Computed values

[HSE06] Pd3Au4Cu (C2/m), (010) surface, 10.0 Å film: work function = 5.16 eV
[BEEF-vdW] MoNi3 (P63/mmc), (10-10) surface, 4.3 Å film: work function = 4.96 eV